Computed values

| crystal | symmetry | functional | average Bader volume per Mg atom [Å3] | average Bader volume per Bi atom [Å3] |
|---|---|---|---|---|
| Mg-Bi compound Mg$_{7}$Bi | Fm-3m | DFT (r2SCAN) | 17.8 | 52.4 |